Simulation summary

compound; case; theory; remark; result
dried amorphous SiO2, with strained, exposed Si and 1.4 free OH per nm²; reaction Mo(CO)6 → Mo(CO)5* + CO, 1.45 nm² cell; rev-vdW-DF2//r2SCAN+rVV10; "r2SCAN+rVV10 missed its lab check on barriers; one patch of a glass that a learned potential made; the slab has a lower form"; "activation barrier (from the adsorbed state) 1.30 eV; transition-state energy (relative to the separated reactants) 0.78 eV"
dimer-reconstructed Si(100)-(2×1) surface with each dimer atom capped by one H; "etch step (*Si)2SiF2 + HF(g) + H2O(g) → (*Si)SiF3 + *SiH + H2O(g) (HF breaking the Si-Si back bond, with H2O as the proton's relay; once the site has reacted with 1 HF), A = 1.18 nm² per surface cell"; ωB97M-V//r2SCAN+rVV10 with a CCSD(T) cluster correction; r2SCAN+rVV10 missed its lab check on barriers; "activation barrier (from the adsorbed state) 1.61 eV; transition-state energy (relative to the separated reactants) 0.86 eV; reverse barrier (from the adsorbed products) 2.26 eV"